DFT results

Q: What does LAK + Landauer transport give for the O-decorated Σ13(510)/[001] STGB in bcc-Mo (interstitially segregated, 3.95 solute atoms per square nanometre) (remark: the same calculation in r2SCAN missed its lab check on pure metals' clean boundaries; the solute changed the boundary's structure; may not be converged)?
A: The RA_doped − RA_clean is 0.485 fΩ m², the Sharvin-corrected specific resistance is 1.11 fΩ m², the average electron reflection coefficient is 57.0 % and the Landauer–Büttiker conductance per unit area is 0.5137 ×10¹⁵ S/m².

Q: What does PBEsol + Landauer transport give for Mg at the Σ9 (221)[1-10] symmetric tilt grain boundary in fcc Cu (substituting for Cu, 2.61 solute atoms per nm²) (remark: the same calculation in r2SCAN missed its lab check on pure metals' clean boundaries; may not be converged)?
A: The RA_doped − RA_clean is -0.015 fΩ m², the Sharvin-corrected specific resistance is 0.231 fΩ m², the average electron reflection coefficient is 20.9 % and the Landauer–Büttiker conductance per unit area is 0.9027 ×10¹⁵ S/m².